InGaZnO4 (R3m) with Al on 11.1% of the Zn sites (1.4×10²¹ cm⁻³), crystal with Ga and Zn in separate layers, periodic array of neutral dopants, at the undoped r2SCAN lattice, no spin-orbit coupling by HSE06 on r2SCAN geometries (remark: this method missed its lab check) => c-axis optical effective mass of the undoped host at the same electron density in the rigid-band approximation 0.534 mₑ, in-plane (⊥ c) electron optical mass for the rigid-band host at equal carrier concentration 0.424 mₑ
gas-phase ion-pair formation e⁻ + AlMe(OMe) → AlMe⁺ + OCH3⁻ + e⁻ by r2SCAN-D4//ωB97X-D3(BJ) (remark: not checked against measurements) => thermochemical threshold at 0 K 9.65 eV